DFT results

Q: What does r2SCAN+rVV10 give for ScAlBr6 in R3?
A: The G-modulus is 11 GPa and the modulus of elasticity is 27 GPa.

Q: What does r²SCAN give for V4NiB4(31-1) in C2/m (spin polarization neglected)?
A: The specific surface energy is 3.5 J m-2.